Calculated properties

orthorhombic AlScSn (Cmcm, no. 63) was studied in DFT-r2SCAN, where its net moment equals 0.00 μB/atom.
orthorhombic PTaV (Pnma, no. 62) was studied in DFT-r2SCAN, where its share of sunlight that a flat surface absorbs equals 39 %, its plasmonic quality −ε1/ε2 at 633 nm equals 0.01, its reflectance at 633 nm equals 57 %, its transmittance of daylight through a film 10 nm thick equals 21 % and its contrast of the reflectance between polarisations at 633 nm equals 3 points.
rhombohedral I6PbPt (R-3, no. 148) was studied in optB86b-vdW, where its energy of formation equals -0.24 eV/atom.
vacancy-ordered double perovskite caesium hexachloroplatinate was studied in r²SCAN with spin-orbit coupling, where its spin splitting at the valence edge in r2SCAN equals 0.000 meV, its Rashba coefficient of the valence edge in r2SCAN equals 0.00 eV Å, its spin splitting at the conduction edge in r2SCAN equals 0.000 meV, its Rashba coefficient of the conduction edge in r2SCAN equals 0.00 eV Å and its valley splitting of the valence edge in r2SCAN equals 0.000 meV.
cubic Li2NiSi (F-43m, no. 216) (pair: Li Ni) was studied in a learned potential, in random cells that it relaxed and DFT didn't, where its ordering energy by a learned potential equals 48 meV per atom.
SrCdBi2 (I4/mmm) was studied in DFT-r2SCAN, where its net moment equals 0.00 μB/atom.
cubic SbZr3 (Pm-3n, no. 223) was studied in r²SCAN+rVV10, where its energy of formation equals -0.50 eV/atom.
orthorhombic INbO2 (Pnma, no. 62) was studied in r²SCAN+D4, where its lattice thermal conductivity in r2SCAN with dispersion forces at 300 K in the best direction equals 11.6 W/(m K) and its share of the heat-carrying phonons' scattering that is by four-phonon collisions at 300 K by the Boltzmann equation in r2SCAN equals 7 %.
CdInSbTe (R3m) was studied in r²SCAN+rVV10, where its density equals 5.70 g/cm³, its energy above competing phases equals 18 meV/atom and its cohesive energy equals 2.64 eV/atom.
Rb2Tl3InCr6O24 (P-3) was studied in r²SCAN+rVV10, where its density equals 4.78 g/cm³, its energy above competing phases equals 7 meV/atom and its cohesive energy equals 4.57 eV/atom.
rhombohedral PtTe (R-3m, no. 166) was studied in r²SCAN+rVV10, where its density equals 11.69 g/cm³, its energy above competing phases equals -8 meV/atom, its cohesive energy equals 4.68 eV/atom and its states at Fermi level equals 0.44 per eV per atom.
monoclinic F10LuTlZr (P2_1, no. 4) was studied in DFT-r2SCAN, where its density equals 4.93 g/cm³, its energy above competing phases equals 46 meV/atom and its cohesive energy equals 5.09 eV/atom.